Simulation summary

formula  space group  system  theory  result
NaRa2O6Br  Fm-3m  -1% biaxial strain in the (001) plane  PET-MAD-S 1.6+D3(BJ) (machine-learned potential)  energy relative to the unstrained cell 1.461 meV/atom; mean in-plane stress, positive in tension -1.634 GPa
GeSi₂  Imma  -1% (001) biaxial strain  Tersoff (force field)  energy relative to the unstrained cell 1.946 meV/atom; mean in-plane stress, positive in tension -1.507 GPa
sodium palladium oxide (Na₂Pd₃O₄)  Immm  -1% [001] uniaxial strain  r²SCAN+D3(BJ)  energy relative to the unstrained cell 0.468 meV/atom; uniaxial stress, positive in tension -1.262 GPa
ordered Mg₀.₂₅Cd₀.₇₅S₀.₇₅Se₀.₂₅  P3m1  +2.4% (0001) biaxial strain  DFT (PBEsol)  energy relative to the unstrained cell 7.796 meV/atom; mean in-plane stress, positive in tension 2.042 GPa
sodium silver antimonide (Na₃Ag₃Sb₂)  R3̄m  +2% [0001] uniaxial strain  vdW-DF2  energy relative to the unstrained cell 0.744 meV/atom; uniaxial stress, positive in tension 0.522 GPa
pyrite-type SiN₂  -  -2.4% (001) biaxial strain  GFN1-xTB (tight binding)  energy relative to the unstrained cell 22.18 meV/atom; mean in-plane stress, positive in tension -20.30 GPa
tin lead oxide (SnPb₂O₄)  P1  +3% (001) biaxial strain  DFT (LDA)  energy relative to the unstrained cell 10.65 meV/atom; mean in-plane stress, positive in tension 3.367 GPa
Mg2H2O3  P-3m1  -3% uniaxial strain along [11-20], other dimensions held  rVV10  energy relative to the unstrained cell 5.707 meV/atom; uniaxial stress, positive in tension -6.751 GPa